First-principles data

* V2SnO6 (space group P-31m), neutral V vacancy, 27-atom cell: AM05 average DOS within approximately ±0.4 eV of the Fermi level 0.360 states/eV per atom, total spin magnetic moment of the cell 0.006 μB, maximum local spin moment 0.002 μB
* CrLi2NaO4(100) (space group I-42m), film 10.0 angstroms in thickness: DFT-PBEsol magnetic moment 0.1 Bohr magnetons per atom
* Mg3S5Se3Zn5 (space group P3m1): DD-r2SCANH calculated maximum gap around the Fermi energy 3.346 eV, calculated HOMO-LUMO gap 3.346 eV
* La3Cu (space group Pnma), Lu substituting for La (15-fold site), 1 in 24: DFT-HSE06 average DOS within approximately ±0.4 eV of the Fermi level 0.945 states/eV per atom
* Ga3Ir2RhZr3(10-10) (space group P-62m), film 18.6 angstroms in thickness: DFT-PBEsol (remark: doubtful) average DOS within approximately ±0.2 eV of the Fermi level 0.591 states/eV per atom
* Cl5CoLa4 (space group C2/m), neutral missing chlorine atom (site 1 of 3), simulation box of 30 atoms: DFT-r2SCAN average outward breathing displacement of the defect's nearest neighbours 0.091 angstrom, maximum atomic displacement in the host lattice 0.142 angstrom
* hexagonal GaTe, manganese atom occupying a tellurium lattice site, 1 of 16 replaced: DFT (LDA) total spin magnetic moment of the cell 3 μB, maximum local spin moment 3.695 μB
* Ba2Cl2NiO10Te4 (space group P-1), neutral missing tellurium atom (3-fold site), simulation box of 38 atoms: DFT-r2SCAN total spin magnetic moment of the cell 2 μB, maximum local spin moment 0.881 μB
* InAu2Sb (space group R-3m): DFT-PBEsol B0 86 GPa
* PdPt4Zr (space group Cmcm): EAM (force field) B0 178 GPa
* Cu4NbPt (space group F-43m): DFT-r2SCAN mean atomic volume 13 Å³/atom
* ScTe8Y3 (space group C2): DFT-r2SCAN average DOS within approximately ±0.4 eV of the Fermi level 0.359 states/eV per atom, excess enthalpy over a mechanical mixture of Immm ScTe2 and Immm YTe2 7.508 meV atom⁻¹